Q: What does PBEsol+D3(BJ) give for substitutional P (P_Se) in cubic elemental selenium [Pm-3m, No. 221] (1 in 32) (remark: doubtful: it includes the strain energy of another functional's geometry)?
A: The substitutional energy is 0.3 eV.

Task: estimate the MACE-MPA-0 (machine-learned potential) result for Zn at the In position (Zn_In) in tetragonal indium gallium aluminum selenide In4Ga3AlSe8 [P-42m, No. 111] (1 in 8).
Answer: substitutional energy 0.4 eV

Task: estimate the BEEF-vdW result for a (001)-oriented monoclinic thallium mercury bromide Tl2HgBr4 surface [C2/m, No. 12] (14.8 Å film).
Answer: electron affinity (EA) 3.8 eV

Task: estimate the DFT (LDA) result for SiSe [Cmc21].
Answer: electron effective mass 0.43 m₀

Q: What does DFT-PBEsol give for orthorhombic Pb8Se3S3Te2 [F222, No. 22]?
A: The mean atomic volume is 29 A^3/atom.

Task: estimate the DFT (LDA) result for C substituting for N (next to 2 Ti and 4 V) in Zr2Ti3V3N4 [Pm] (1 in 8).
Answer: average DOS within approximately ±0.4 eV of the Fermi level 0.652 states/eV per atom

Q: What does DFT (LDA) give for a freestanding sheet of monoclinic ordered W0.5Mo0.5O3 [Pm, No. 6] (1 layer) (remark: doubtful: it includes the strain energy of another functional's geometry)?
A: The heat of formation is -2.3 eV/atom.

Q: What does DFT-PBEsol give for a (010)-oriented monoclinic intermetallic CaMg2Cu2 surface [C2/m, No. 12] (8.1 Å film)?
A: The average DOS within approximately ±0.2 eV of the Fermi level is 0.529 states/eV per atom.

Q: What does DFT-PBEsol give for tetragonal lanthanum tin selenide La4SnSe3 [I4/mmm, No. 139]?
A: The heat of formation is -1.7 eV/atom.

Task: estimate the MS1 result for cubic InNb4Te4Se4 [F-43m, No. 216].
Answer: average DOS within approximately ±0.4 eV of the Fermi level 0.622 states/eV per atom

Task: estimate the DFT-PBEsol result for the (010) surface of Y5ZrSb6 [C2/m] (19.3 Å film).
Answer: E_vac − EF 3.7 eV

Task: estimate the DFT-PBEsol result for ScTiNi [Pnma].
Answer: incompressibility 114 GPa